Simulation summary

| compound | symmetry | case | functional | remark | result |
|---|---|---|---|---|---|
| CuAl6Sb2 | P-62m | - | PET-OMat-S (machine-learned potential) | - | C11 54.32 GPa; C12 84.08 GPa; C13 39.12 GPa; C33 84.13 GPa; C44 6.98 GPa |
| O3PdSr | P6_3/mmc | - | SevenNet-0 (machine-learned potential) | - | C11 133.9 GPa; C12 61.01 GPa; C13 44.01 GPa; C33 117.9 GPa; C44 -21.16 GPa |
| RuW | Pm-3m | - | HISS | doubtful: the cell is unstable against strain in DFT | C11 224.0 GPa; C12 357.9 GPa; C44 126.2 GPa |
| C6K2TaZr | Fm-3m | constrained to the K2ZrTaO6 lattice | MACE-MPA-0 (machine-learned potential) | - | C11 318.1 GPa; C12 46.73 GPa; C44 -2.22 GPa |
| GeIn2Te4 | I-4 | - | PET-MAD-S 1.6 (machine-learned potential) | - | C11 26.22 GPa; C12 13.23 GPa; C13 17.49 GPa; C33 28.48 GPa; C44 -6.15 GPa |
| N2Pb2Sr | P-3m1 | constrained to the SrCa2N2 lattice | PBEsol | - | C11 108.7 GPa; C12 62.21 GPa; C13 121.2 GPa; C33 103.8 GPa; C44 46.18 GPa |
| Br6KMn | R-3 | - | PET-OMat-S (machine-learned potential) | - | C11 9.96 GPa; C12 7.46 GPa; C13 8.06 GPa; C33 20.62 GPa; C44 -3.27 GPa |
| lead polonide (PbPo) | F-43m | - | HSE06 | doubtful: the cell is unstable against strain in DFT | C11 26.88 GPa; C12 23.70 GPa; C44 -6.31 GPa |
| Al3In2NP4 | R3m | - | PET-MAD-S 1.6 (machine-learned potential) | - | C11 68.27 GPa; C12 119.6 GPa; C13 47.18 GPa; C33 184.1 GPa; C44 30.33 GPa |
| arsenic(III) sulfide (As2S3) | R-3c | - | r2SCAN | doubtful: it relaxed to a cell whose proportions differ from the given one's by over 8% | C11 3.14 GPa; C12 10.07 GPa; C13 6.12 GPa; C33 12.51 GPa; C44 6.92 GPa |
| B2Co2LaP3Y2 | I4/mmm | - | PET-OMat-S (machine-learned potential) | - | C11 187.7 GPa; C12 90.84 GPa; C13 56.38 GPa; C33 164.8 GPa; C44 -93.61 GPa |
| MnPt2Sn | Fm-3m | - | PBEsol | doubtful: the cell is unstable against strain in DFT | C11 164.2 GPa; C12 189.1 GPa; C44 67.66 GPa |